Simulation summary

Crystal, Case, Theory, Remark, Shortest Cl(adsorbate)–Zr(surface) bond length [Å], d_max(Cl–Zr_surf) [Å], Height relative to the topmost heavy atom of the surface before adsorption [Å]
clean monoclinic ZrO2(-111) slab, "Cl atom (bonded to 2 Zr of the surface) of reacted SiHCl3 (split into Cl2HSi (on O and Zr) and Cl (on Zr)), coverage 0.75 per nm²", r2SCAN+rVV10, other products may be lower, 2.64, 2.95, 0.9